Simulation summary

Formula, Symmetry, Method, Calculated energy gap [eV]
SrBeGe (strontium beryllium germanide), No. 194, DFT-r2SCAN, 0.0